First-principles data

We ran r2SCAN+U on Sr2CoTaO6 [C2/m] and found that its V/N is 11.7 A^3/atom.

We ran r²SCAN on orthorhombic NaSrFe4As4 [Cmmm, #65] and found that its ρλ figure of merit along the worst transport axis is 79.2 ×10⁻¹⁶ Ω m².

We ran r2SCAN+rVV10 on Ra2SrS3 [P-3m1] and found that its n-type DOS effective mass is 1.1 m_e, its effective DOS N_c (T = 300 K) is 2.8e+19 per cm³, its energy difference between the first and second conduction bands is 1.42 eV, its hole effective mass m_h* is 1.2 m_e, its m*_DOS,h is 1.9 m_e and its effective DOS N_v (T = 300 K) is 6.5e+19 per cm³.

When rhombohedral PbPuF6 [R-3m, #166] is calculated with r²SCAN, the V/N is 24.4 A^3/atom.

We ran r2SCAN+rVV10 on monoclinic ordered AgTe0.5SeS0.5 [Cc, #9] and found that its Te–S nearest-neighbor distance is 2.39 Å, its Ag–S nearest-neighbor distance is 2.48 Å and its Te–Se nearest-neighbor distance is 2.57 Å.

We ran HSE on monoclinic MgPSeS2 [C2/m, #12] and found that its calculated bandgap is 3.45 eV.

When orthorhombic Ti2In [Cmcm, #63] is calculated with r²SCAN, the bare plasma frequency ω_pl is 1.79 eV, the rms electron group velocity at E_F is 2.19 ×10⁵ m/s, the resistivity–mean free path product (ρλ) is 37.5 ×10⁻¹⁶ Ω m², the minimum unscreened plasma frequency is 1.55 eV, the largest principal plasma frequency is 2.10 eV and the best-axis ρλ is 29.6 ×10⁻¹⁶ Ω m².

We ran r²SCAN on orthorhombic Ca2RhIrGe2 [Ibam, #72] and found that its reflectance at 450 nm is 36 %, its reflectance at 550 nm is 47 %, its reflectance at 633 nm is 48 % and its reflectance at 650 nm is 48 %.

We ran r2SCAN shifted to the HSE06 gap on cubic Ra2SrIrO6 [Fm-3m, #225] and found that its α_dir(589 nm) is 0.61 per μm and its photovoltaic efficiency limit of a 0.5 μm film from direct optical transitions is 17.8 %.

We ran r²SCAN on cubic La12Rh6Sn [Im-3, #204] and found that its DOS(E_F) (with SOC) is 0.68 per eV per atom.

When monoclinic Ta2Fe3Pt4 [C2/m, #12] is calculated with r²SCAN, the avg. Bader vol. (Ta) is 12.8 Å^3, the avg. Bader vol. (Fe) is 11.2 Å^3 and the avg. Bader vol. (Pt) is 18.3 Å^3.

We ran r2SCAN+rVV10 on Ba(OH)Cl·4H2O [P-1] and found that its Cl quadrupolar coupling constant C_Q (absolute value) is 1.59 MHz and its highest nuclear quadrupole resonance frequency of chlorine is 0.820 MHz.

When La2S3 [Ia-3] is calculated with r2SCAN+rVV10, the stiffness coefficient c11 is 82.6 GPa, the stiffness coefficient c12 is 49.7 GPa and the stiffness coefficient c44 is 21.0 GPa.

When tetragonal Mg3HfIr4 [P4/mmm, #123] is calculated with r²SCAN, the bare plasma frequency ω_pl is 6.26 eV, the rms electron group velocity at E_F is 8.51 ×10⁵ m/s, the resistivity–mean free path product (ρλ) is 11.1 ×10⁻¹⁶ Ω m², the minimum unscreened plasma frequency is 6.20 eV, the largest principal plasma frequency is 6.40 eV and the best-axis ρλ is 11.0 ×10⁻¹⁶ Ω m².

When hexagonal Sc3Rh3Ge2As [P-62m, #189] is calculated with r²SCAN, the ρλ figure of merit along the worst transport axis is 66.9 ×10⁻¹⁶ Ω m².

When monoclinic Zr(H2PO4)(PO4)·2H2O [P2_1, #4] is calculated with r2SCAN+rVV10, the formation energy is -2.02 eV atom⁻¹. Measurements on Zr(HPO4)2(H2O)2 (phase not stated) find a formation enthalpy of -3741.2 kJ/mol (298 K).

We ran r2SCAN+rVV10 on rhombohedral LiPb2InBr6 [R3, #146] and found that its Li–Br nearest-neighbor distance is 2.75 Å, its Pb–Br nearest-neighbor distance is 2.98 Å and its In–Br nearest-neighbor distance is 3.12 Å.

When trigonal Cd2OS [P3m1, #156] is calculated with r²SCAN, the B_0 is 75 GPa.

When LaTiN2 [P4/nmm] is calculated with r²SCAN, the ρλ figure of merit along the worst transport axis is 20.8 ×10⁻¹⁶ Ω m².

When 121Sb Mössbauer spectroscopy of trigonal CsLiSbCl6 [P312, #149] is calculated with r2SCAN+rVV10, the chemical isomer shift of antimony with respect to InSb is -4.26 mm/s, the Sb quadrupole coupling constant is 0.16 mm/s, the antimony electric field gradient (V_zz) is -0.37 ×10²¹ V/m² and the asymmetry parameter of the electric field gradient at Sb is 0.00.

When tetragonal BaPr2CuO5 [P4/mbm, #127] is calculated with r2SCAN shifted to the HSE06 gap (remark: 4f levels left out), the direct absorption onset at α = 1 μm⁻¹ is 3.88 eV, the calculated energy difference ΔE (absorption onset minus band gap) is 0.28 eV, the direct absorption onset at α = 10 μm⁻¹ is 4.31 eV, the α_dir(589 nm) is 0.00 per μm and the photovoltaic efficiency limit of a 0.5 μm film from direct optical transitions is 0.1 %.

We ran HSE on orthorhombic PtGeAs [Pbca, #61] and found that its calculated bandgap is 0.36 eV.

When tetragonal ZrV2Al4 [I4/mmm, #139] is calculated with r²SCAN, the shortest V–V distance is 2.59 Å, the shortest Al–Al distance is 2.60 Å and the Zr–Al nearest-neighbor distance is 2.82 Å.

We ran r²SCAN on tetragonal Sr2Pd3Al4Ge [P-4m2, #115] and found that its Ge 4p PDOS per atom integrated over occupied states is 3.1 and its E_F-referenced center of mass of the occupied Ge 4p partial DOS is -3.40 eV.